Calculated properties

formula; space group; case; theory; remark; result
Ru3 Sb2 Ti2(11-20); #160; film 8.7 angstroms in thickness; N12; -; vacuum work function 3.71 eV
Se4 Sn1 Zr1; #44; free-standing 2D crystal, 1-layer; r²SCAN; doubtful; ionization energy 5.69 eV